Simulation summary

With DFT (PBEsol), we obtain for a sheet of SnGeSb4Se8 an average nearest-neighbor distance of 2.766 Å, a vertical distance between the top and bottom atoms of 10.46 Å, a lattice constant a of 3.991 Å, a lattice parameter b of 6.922 Å and a mean bond length between the Sb site and its 6 nearest neighbours of 2.878 Å.

With r2SCAN meta-GGA, we obtain for Y$_3$C$_2$ in R$\bar{3}$m, no. 166 ((11$\bar{2}$0) biaxial strain, ε$_∥$ = +1.6%, ε$_⊥$ = 0) an average nearest-neighbor distance of 2.441 Å, a shortest bond length from C to its first coordination sphere of 2.391 Å and a distance from carbon to the furthest atom in its first coordination sphere of 2.676 Å.

With r2SCAN meta-GGA, we obtain for Ti$_3$C$_2$Si in P6$_3$/mmc, no. 194 ((10$\bar{1}$0) biaxial strain, ε$_∥$ = +3%, ε$_⊥$ = 0) an average nearest-neighbor distance of 2.225 Å, a shortest bond length from Ti to its first coordination sphere of 2.093 Å and a distance from titanium to the furthest atom in its first coordination sphere of 2.236 Å.

Calculations on MgZr$_2$Mo in P4/mmm, no. 123 (+2.25% uniaxial deformation along [001], cell otherwise fixed) with r2SCAN meta-GGA yield an average nearest-neighbor distance of 2.948 Å, a shortest bond length from Mo to its first coordination sphere of 2.876 Å and a distance from molybdenum to the furthest atom in its first coordination sphere of 2.876 Å.

Calculations on In$_2$SnF$_4$ in I4/mmm, no. 139 (at the lattice parameters of In$_2$PbF$_4$) with rev-vdW-DF2 yield an average nearest-neighbor distance of 2.493 Å and a mean bond length between the Sn site and its 8 nearest neighbours of 2.535 Å.

Calculations on fergusonite LuTaO$_4$ in C2/c, no. 15 ((001) biaxial strain, ε$_∥$ = +1%, ε$_⊥$ = 0) with HSE06 hybrid DFT yield an average nearest-neighbor distance of 1.959 Å, a shortest bond length from O to its first coordination sphere of 1.865 Å and a distance from oxygen to the furthest atom in its first coordination sphere of 1.942 Å.

With DFT (PBEsol), we obtain for TlPrS$_2$ in R$\bar{3}$m, no. 166 (at the lattice parameters of KPrS$_2$) an average nearest-neighbor distance of 2.903 Å and a mean bond length between the Tl site and its 6 nearest neighbours of 3.204 Å.

With r2SCAN meta-GGA, we obtain for AgIn$_5$ in Cmmm, no. 65 ((100) biaxial strain, ε$_∥$ = +1.6%, ε$_⊥$ = 0) an average nearest-neighbor distance of 3.216 Å, a shortest bond length from Ag to its first coordination sphere of 3.204 Å and a distance from silver to the furthest atom in its first coordination sphere of 3.259 Å.

Calculations on CF$_4$ phase II (under 3 GPa) with HSE06+D3 yield an average nearest-neighbor distance of 1.323 Å, a shortest bond length from F to its first coordination sphere of 1.322 Å and a distance from fluorine to the furthest atom in its first coordination sphere of 1.323 Å.

Calculations on RuSn$_2$ in I4/mcm, no. 140 (-2.4% uniaxial deformation along [100], cell otherwise fixed) with r2SCAN meta-GGA yield an average nearest-neighbor distance of 2.761 Å, a shortest bond length from Ru to its first coordination sphere of 2.761 Å and a distance from ruthenium to the furthest atom in its first coordination sphere of 2.885 Å.

Calculations on ordered Sr$_{0.5}$Ca$_{0.5}$Ti$_2$O$_5$ in P1, no. 1 (at the lattice parameters of SrCaGe$_4$O$_{10}$) with r2SCAN meta-GGA yield an average nearest-neighbor distance of 1.871 Å and a mean first-shell distance ⟨R⟩ for the Ti site of 1.877 Å.

With DFT (PBEsol), we obtain for RbZn$_4$As$_3$ in P4/mmm, no. 123 ((001) biaxial strain, ε$_∥$ = +1%, ε$_⊥$ = 0) an average nearest-neighbor distance of 2.658 Å, a shortest bond length from As to its first coordination sphere of 2.497 Å and a distance from arsenic to the furthest atom in its first coordination sphere of 2.634 Å.